Calculated properties

Calculations on a Si dopant on a Bi site (Si_{Bi}) in Na3Bi (P-3c1) (1/6 substitution) with SCAN+rVV10 (remark: doubtful: differences from other cells or methods may come from unequal k-meshes, smearings or other settings) yield a largest atomic spin magnetic moment of 0.182 μB.